Calculated properties

orthorhombic Sn3GeSi2 (Imm2) was studied in PET-OMAD-S (machine-learned potential), where its bulk modulus equals 55 GPa.
rhombohedral ordered InP0.5Sb0.5 (R3m) was studied in MACE-MPA-0 (machine-learned potential), where its bulk modulus equals 48 GPa.
rhombohedral MnFeCo6Si8 (R3) was studied in PET-OMat-S (machine-learned potential), where its bulk modulus equals 213 GPa.
Within PET-MAD-S 1.6 (machine-learned potential), rhombohedral Bi7As (R3m) is found to have a bulk modulus of 30 GPa.